{"formula": "rhombohedral ordered GaTe0.5Se0.25S0.25", "sg": "No. 160", "xc": "rVV10", "polycrystalline shear modulus in the Voigt-Reuss-Hill approximation [GPa]": 16.77, "isotropic Young's modulus in the Voigt–Reuss–Hill (VRH) scheme [GPa]": 42.31, "C11 [GPa]": 76.22, "C12 [GPa]": 21.18, "C13 [GPa]": 14.09}
{"formula": "tetragonal KLaHf2O6", "sg": "No. 123", "xc": "PBEsol", "polycrystalline shear modulus in the Voigt-Reuss-Hill approximation [GPa]": 97.54, "isotropic Young's modulus in the Voigt–Reuss–Hill (VRH) scheme [GPa]": 247.7, "C11 [GPa]": 345.9, "C12 [GPa]": 71.28, "C13 [GPa]": 101.3}
{"formula": "monoclinic Sc2Ge2Se7", "sg": "No. 12", "xc": "MACE-MPA-0 (machine-learned potential)", "polycrystalline shear modulus in the Voigt-Reuss-Hill approximation [GPa]": 13.08, "isotropic Young's modulus in the Voigt–Reuss–Hill (VRH) scheme [GPa]": 35.32, "νH": 0.350, "isotropic aggregate VP [km/s]": 3.684, "shear sound speed (polycrystalline) [km/s]": 1.767, "Debye temperature from elastic constants [K]": 193.9}
{"formula": "trigonal CsLuZnF6", "sg": "No. 149", "xc": "optB88-vdW", "polycrystalline shear modulus in the Voigt-Reuss-Hill approximation [GPa]": 13.04, "isotropic Young's modulus in the Voigt–Reuss–Hill (VRH) scheme [GPa]": 35.11, "C11 [GPa]": 75.11, "C12 [GPa]": 46.52, "C13 [GPa]": 26.90}
{"formula": "WNi7", "sg": "Fm-3m", "xc": "PET-OMat-S (machine-learned potential)", "polycrystalline shear modulus in the Voigt-Reuss-Hill approximation [GPa]": 93.32, "isotropic Young's modulus in the Voigt–Reuss–Hill (VRH) scheme [GPa]": 245.0, "C11 [GPa]": 292.8, "C12 [GPa]": 180.5, "C44 [GPa]": 131.2, "νH": 0.313}
{"formula": "V3CuN", "sg": "Pm-3m", "xc": "PET-OMat-S (machine-learned potential)", "polycrystalline shear modulus in the Voigt-Reuss-Hill approximation [GPa]": 55.17, "isotropic Young's modulus in the Voigt–Reuss–Hill (VRH) scheme [GPa]": 152.3, "C11 [GPa]": 356.2, "C12 [GPa]": 138.9, "C44 [GPa]": 33.77, "νH": 0.380}
{"formula": "Fe7Co", "sg": "I4/mmm", "xc": "PBEsol", "polycrystalline shear modulus in the Voigt-Reuss-Hill approximation [GPa]": 100.1, "isotropic Young's modulus in the Voigt–Reuss–Hill (VRH) scheme [GPa]": 258.4, "C11 [GPa]": 352.3, "C12 [GPa]": 110.2, "C13 [GPa]": 154.6, "C33 [GPa]": 302.6}
{"formula": "trigonal HgCd2S2Se", "sg": "No. 156", "xc": "PBEsol", "polycrystalline shear modulus in the Voigt-Reuss-Hill approximation [GPa]": 15.92, "isotropic Young's modulus in the Voigt–Reuss–Hill (VRH) scheme [GPa]": 43.74, "C11 [GPa]": 84.21, "C12 [GPa]": 46.80, "C13 [GPa]": 41.88, "C33 [GPa]": 90.57}
{"formula": "monoclinic Sc3InGa2Al4As10", "sg": "No. 5", "xc": "PET-MAD-S 1.6 (machine-learned potential)", "polycrystalline shear modulus in the Voigt-Reuss-Hill approximation [GPa]": 17.26, "isotropic Young's modulus in the Voigt–Reuss–Hill (VRH) scheme [GPa]": 47.47, "νH": 0.375, "isotropic aggregate VP [km/s]": 4.571, "shear sound speed (polycrystalline) [km/s]": 2.043, "Debye temperature from elastic constants [K]": 234.6}
{"formula": "cubic MnFe7", "sg": "No. 225", "xc": "SevenNet-l3i5 (machine-learned potential)", "polycrystalline shear modulus in the Voigt-Reuss-Hill approximation [GPa]": 62.18, "isotropic Young's modulus in the Voigt–Reuss–Hill (VRH) scheme [GPa]": 157.7, "C11 [GPa]": 128.7, "C12 [GPa]": 105.7, "C44 [GPa]": 156.6, "νH": 0.268}
{"formula": "rhombohedral YGaN2", "sg": "No. 166", "xc": "SevenNet-0 (machine-learned potential)", "polycrystalline shear modulus in the Voigt-Reuss-Hill approximation [GPa]": 31.83, "isotropic Young's modulus in the Voigt–Reuss–Hill (VRH) scheme [GPa]": 89.92, "C11 [GPa]": 249.8, "C12 [GPa]": 162.1, "C13 [GPa]": 115.9, "C33 [GPa]": 260.0}
{"formula": "orthorhombic ordered AlP0.2As0.6Sb0.2", "sg": "No. 21", "case": "C2 ordered phase, 40% dissimilar pairs", "xc": "MACE-MPA-0 (machine-learned potential)", "polycrystalline shear modulus in the Voigt-Reuss-Hill approximation [GPa]": 34.23, "isotropic Young's modulus in the Voigt–Reuss–Hill (VRH) scheme [GPa]": 89.49, "highest Gamma-point phonon wavenumber of the calculated cell [cm⁻¹]": 381.7, "νH": 0.307, "empirical Vickers hardness estimate [GPa]": 5.169, "isotropic aggregate VP [km/s]": 5.869}